Simulation summary

tetragonal Bi2O2Te (I4/mmm), +1.6% equibiaxial strain in (100); PBEsol; average DOS within approximately ±0.2 eV of the Fermi level 0.059 states/eV per atom; strain energy per atom 3.309 meV atom⁻¹; average of the two in-plane principal stresses (tension taken as positive) 1.837 GPa
rhombohedral AlGa3Co4 (R-3m), pressurized to 4.5 GPa; PET-MAD-S 1.6 (machine-learned potential); cell volume per atom 11.1 Å3/atom
tetragonal NiUP2 (P4/nmm), +1.5% equibiaxial strain in (001); PET-OMat-S (machine-learned potential); cell volume per atom 16.0 Å3/atom
In2CuVS4 (Amm2); HSEsol; maximum local spin moment 1.986 μ_B
trigonal InGaCu2O4 (P-3m1); PBEsol (remark: doubtful); average ε∞ 5.723; directionally averaged long-wavelength refractive index 2.392
AuGaSe2 (R-3m); rev-vdW-DF2 (remark: without LO-TO splitting); maximum zone-center phonon frequency (no LO-TO splitting) 254 1/cm
L12 InNi3; LDA; cell volume per atom 12.2 Å3/atom
orthorhombic Cu2BaSe2, (001) biaxial strain, ε∥ = +2.4%, ε⊥ = 0; MACE-MPA-0 (machine-learned potential); strain energy per atom 8.813 meV atom⁻¹; average of the two in-plane principal stresses (tension taken as positive) 2.462 GPa
DyPdAl2 (Cmcm); MACE-MPA-0 (machine-learned potential); lowest optical phonon frequency at Γ (imaginary shown as negative) 74.36 1/cm
CuPN2 (I-42d), -0.8% uniaxial strain along [001]; r2SCAN; effective mass of electrons 0.40 m_e
trigonal PtWS3Se (P3m1); HSE06 (remark: doubtful: it includes the strain energy of another functional's geometry); ΔEf -0.38 eV/atom
orthorhombic In3B2SbAs4 (Imm2); MACE-MPA-0 (machine-learned potential); lowest optical phonon frequency at Γ (imaginary shown as negative) 23.89 1/cm
tetragonal Ir2PuSi2 (P4/nmm); optB86b-vdW (remark: not the ground state); theoretical electronic band gap 0.00 eV
hexagonal SnY2MgO6 (P-6m2); MACE-MPA-0 (machine-learned potential); bulk modulus B0 141 GPa
hexagonal CrMn2B6 (P6/mmm); r2SCAN+SOC; net spin moment 0.70 Bohr magnetons per atom
tetragonal InRuZrSc (P4mm); PET-MAD-S 1.6 (machine-learned potential); ΔEf -0.58 eV/atom